Calculated properties

crystal  symmetry  system  method  result
barium titanate (BaTiO3)  No. 38  +1% uniaxial strain along [010]  SevenNet-0 (machine-learned potential)  energy relative to the unstrained cell 0.556 meV/atom; uniaxial stress, positive in tension 1.288 GPa
cubic perovskite rubidium lead trichloride  -  at 1 GPa  GGA-PBE  volume 36 Å³ per atom
VReS2Te2  No. 187  -  HSEsol  theoretical band gap 0.0 eV
CoPt3Ge4  No. 6  +0.8% biaxial strain in the (010) plane  MACE-MPA-0 (machine-learned potential)  energy relative to the unstrained cell 1.070 meV/atom; mean in-plane stress, positive in tension 1.334 GPa
Mg2HgIn2Pb  Pm  -3% biaxial strain in the (010) plane  MACE-MPA-0 (machine-learned potential)  volume 25 Å³ per atom
NaMgBi  No. 129  -  PBEsol+D3(BJ)-ATM  volume 27 Å³ per atom
ZrHfGeN  No. 160  +1.5% uniaxial strain along [0001]  DFT-LDA  density of states within about 0.2 eV of the Fermi level 0.395 states/eV per atom; mean Fermi velocity 6.319 10⁵ m/s
Sn2InTaO6  No. 123  -  r2SCAN+rVV10  theoretical band gap 1.9 eV
ordered MoS1.5Te0.5  No. 156  -4.5% biaxial strain in the (0001) plane  r2SCAN+D3(BJ)  mean electron effective mass 0.50 electron masses
YSc2InN4  No. 119  -1% uniaxial strain along [110]  GGA-PBEsol  lowest optical phonon at the zone centre (negative if imaginary) 141.5 cm⁻¹
NiCuSn2  No. 187  -  PET-OMat-S (machine-learned potential)  shear modulus (Hill average) 31.21 GPa; Young's modulus (Hill average) 83.96 GPa; elastic constant C11 121.1 GPa; elastic constant C12 84.73 GPa; elastic constant C13 66.84 GPa; elastic constant C33 132.9 GPa
zinc orthotellurate (Zn3TeO6)  No. 146  -1.2% biaxial strain in the (0001) plane  GGA-PBEsol  strain normal to the (0001) plane 1.121 %